Simulation summary

Task: estimate the PET-OMAD-S (machine-learned potential) result for cubic AlPdZrLi (F-43m).
Answer: bulk elastic modulus 113 GPa

Task: estimate the MACE-MPA-0 (machine-learned potential) result for La2LuScO6 (P-6m2).
Answer: bulk elastic modulus 102 GPa

Task: estimate the PBEsol result for triclinic Zn2Mg3S4Te (P1).
Answer: bulk elastic modulus 59 GPa

Task: estimate the PBEsol result for IrAl2 (Immm).
Answer: bulk elastic modulus 194 GPa